Simulation summary

MgHg2Zn3Se6 (P3m1)
functional: r²SCAN
remark: doubtful
lattice thermal conductivity along the c axis at 300 K: 0.748 W/(m K)

MgSi (P21/m)
functional: PBEsol
formation energy: -0.05 eV per atom

PdNiIn2 (P4/mmm)
functional: HISS
density of states within about 0.2 eV of the Fermi level: 0.272 states/eV per atom
mean Fermi velocity: 10.96 10⁵ m/s

Fr2AsOCl4F (I4mm), -1.6% strain applied along the [001] axis
functional: HSE06
volume: 30.8 Å³ per atom

CuGeF6 (P-1), (001) biaxial strain, ε = -1%
functional: PBEsol
largest spin moment on one atom: 0.749 μB
energy relative to the unstrained cell: 0.304 meV/atom
mean in-plane stress, positive in tension: -0.415 GPa

CdMn2ZrO6 (R3)
functional: MACE-MPA-0 (machine-learned potential)
remark: without LO-TO splitting
highest zone-center phonon frequency: 576 cm⁻¹

Sr3Ti2ZrO9 (P-3m1)
functional: r²SCAN
volume: 12.7 Å³ per atom

MgAgPdZn (F-43m), lattice parameters set to MgRhPdZn values
functional: r²SCAN
resistivity at 300 K: 4.0 μΩ cm

CdIn2SnO6 (R3), +3% strain applied along the [1-100] axis
functional: HSE06
computed smallest direct gap: 2.517 eV

Ba2Ag2AsBi (P-6m2)
functional: v2-sregTM
computed band gap: 0.00 eV

V6AlSn (Amm2)
functional: PET-OMat-S (machine-learned potential)
formation energy: -0.10 eV per atom

Ca6TiS8 (Fm-3m)
functional: PET-OMat-S (machine-learned potential)
remark: without LO-TO splitting
highest zone-center phonon frequency: 281 cm⁻¹

LaAgPt2Zn2 (Cccm), lattice parameters set to LaAgPt2Al2 values
functional: r²SCAN
remark: without LO-TO splitting
highest zone-center phonon frequency: 256 cm⁻¹

YCrO3 (yttrium chromite) (R-3c), lattice parameters set to LaCrO3 values
functional: rVV10+U
net magnetic moment: 0.60 μB per atom

Ta3Ru4Cu (Pmmm)
functional: HSE06
bulk modulus: 264 GPa

Ta4ZnAlN2 (P-6m2)
functional: r2SCAN+D3(BJ)-ATM+SOC
volume: 13.6 Å³ per atom